{"compound": "tetragonal BiSn2Ga2", "space_group": "P4/mbm", "method": "HSE12s", "computed E_g [eV]": 0.00}
{"compound": "monoclinic Cu2Y2O5", "space_group": "C2/m", "system": "(010) facet, 5.8 Å film", "method": "HSE06", "computed E_g [eV]": 0.54}